First-principles data

Calculations on cesium hexabromobismuthate(III) (space group P42/m) with r2SCAN+rVV10 shifted to the HSE06 gap yield a direct optical absorption onset E_onset at 1 μm⁻¹ of 4.37 eV, a calculated offset of the absorption onset above the band gap of 0.14 eV, a direct optical absorption onset E_onset at 10 μm⁻¹ of 4.43 eV, a direct-transition absorption coefficient α(589 nm) of 0.00 per μm and a photovoltaic efficiency limit of a 0.5 μm film from direct optical transitions of 0.0 %.

Calculations on CuAuSb (space group F-43m) with r2SCAN yield a minimum copper–gold bond distance d_min of 2.66 Å and a minimum copper–antimony bond distance d_min of 2.66 Å.

With r2SCAN, we obtain for Na4P4O8N4H4·2H2O (space group C2/c) a H 1s orbital occupancy per atom of 0.4 and a DOS-weighted average of E − E_VBM over occupied H 1s states of -6.92 eV.

With r2SCAN, we obtain for strontium palladium phosphide (SrPdP) (space group P-6m2) a principal EFG component Vzz at the Sr site of -3.54 ×10²¹ V/m², an asymmetry parameter of the electric field gradient at Sr of 0.00, an unsigned quadrupole coupling constant (QCC) of Sr of 26.1 MHz, a highest zero-field quadrupole resonance frequency of the Sr nuclei of 4.36 MHz, a principal EFG component Vzz at the P site of -3.85 ×10²¹ V/m² and an asymmetry parameter of the electric field gradient at P of 0.00.

With r2SCAN+SOC, we obtain for cesium nickel hydride (Cs3NiH5) (space group P4/mbm) a valence-band spin splitting Δv of 0.00 meV, a spin-splitting coefficient αVB of 0.00 eV Å, a spin splitting of the conduction band of 0.00 meV and a spin-splitting coefficient α for conduction electrons of 0.00 eV Å.

With r2SCAN, we obtain for the Sr-Ni-Ga compound SrNiGa (space group P4/nmm) a Sr 4d projected DOS at the Fermi level (states/eV per Sr atom) of 0.61, a Ni 3d projected DOS at the Fermi level (states/eV per Ni atom) of 0.63, a Ga 4s projected DOS at the Fermi level (states/eV per Ga atom) of 0.038 and a Ga 4p projected DOS at the Fermi level (states/eV per Ga atom) of 0.67.

Calculations on ordered Hf0.5Zr0.5Pd2Ga (space group P-6m2) with r2SCAN yield a reflectance at a wavelength of 450 nm of 50 %, a reflectance at a wavelength of 550 nm of 39 %, a reflectance at a wavelength of 633 nm of 30 % and a reflectance at a wavelength of 650 nm of 28 %.

With r2SCAN, we obtain for CuIrAsO6 (space group P-31c) a formation enthalpy of -0.9 eV per atom.

With r2SCAN, we obtain for gadolinium cobalt carbide (GdCoC2) (space group Amm2) a worst-axis ρ0λ of 37.5 ×10⁻¹⁶ Ω m² and a current spin polarisation P of 55 %.

Calculations on C18H16O3 (space group P-1) with HSE06 yield a calculated Eg (direct) of 4.21 eV and a calculated band gap in the presence of spin-orbit coupling of 4.20 eV.

Calculations on silver palladium chloride (AgPd3Cl8) (space group C2/m) with r2SCAN+rVV10 yield a formation enthalpy of -0.6 eV per atom.

With r2SCAN, we obtain for lanthanum magnesium silicide (LaMgSi) (space group I4/mmm) an average Bader volume per La atom of 25.4 Å³, an average Bader volume per Mg atom of 10.2 Å³ and an average Bader volume per Si atom of 38.2 Å³.

Calculations on ruthenium iridium oxide (Ru7IrO16) (space group Immm) with r2SCAN yield a worst-axis ρ0λ of 27.7 ×10⁻¹⁶ Ω m² and a current spin polarisation P of -29 %.

Calculations on AsGe2Sr5 (space group I4/mcm) with r2SCAN yield a principal EFG component Vzz at the Ge site of 13.3 ×10²¹ V/m², an asymmetry parameter of the electric field gradient at Ge of 0.26, an unsigned quadrupole coupling constant (QCC) of Ge of 62.8 MHz, a highest zero-field quadrupole resonance frequency of the Ge nuclei of 10.4 MHz, a principal EFG component Vzz at the As site of 2.89 ×10²¹ V/m² and an asymmetry parameter of the electric field gradient at As of 0.00.

Calculations on La8Ni2Rh (space group C2/m) with r2SCAN yield a worst-axis ρ0λ of 34.4 ×10⁻¹⁶ Ω m² and a current spin polarisation P of 3 %.

With r2SCAN, we obtain for the Ca-V-Ir compound Ca2VIr3 (space group P63/mmc) a calculated band gap in the presence of spin-orbit coupling of 0.00 eV.